Computed values

Within HSE06 on r2SCAN geometries, an In atom (neighbours O at 2.03, 2.10, 2.11 and 2.17 Å; nearest metal Zn at 2.95 Å; 2.18 Å from the defect) at an O vacancy (charge +1; the missing O was bonded to 3 In; nearest metals In at 2.2 Å, In at 2.3 Å, In at 3.0 Å, Zn at 3.2 Å and In at 3.7 Å) in amorphous InGaZnO4 of low density (4.75 g/cm³) (remark: a learned potential made the glass; this form is never the stable one in HSE06) is found to have a s contribution to the local spin moment in the PAW sphere of 0.056 electrons, a l = 1 projected spin population in the atom's PAW augmentation sphere of 0.029 electrons and a local d spin magnetization in the PAW sphere of 0.007 electrons.
Within LAK on r2SCAN geometries, a Zn atom (neighbours O at 1.88, 1.97, 2.03 and 2.17 Å; H at 1.83 Å; nearest metal Zn at 2.84 Å; 1.83 Å from the defect) at interstitial H (charge 0; as H on metal; nearest metals Zn at 1.8 Å, Zn at 2.1 Å, Ga at 2.4 Å, Zn at 2.4 Å and Zn at 2.9 Å) in amorphous mixed oxide of indium, gallium and zinc in the atomic proportions 1:1:4 (remark: a learned potential made the glass; this form is never the stable one in HSE06) is found to have a s contribution to the local spin moment in the PAW sphere of -0.009 electrons, a l = 1 projected spin population in the atom's PAW augmentation sphere of -0.001 electrons and a local d spin magnetization in the PAW sphere of 0.065 electrons.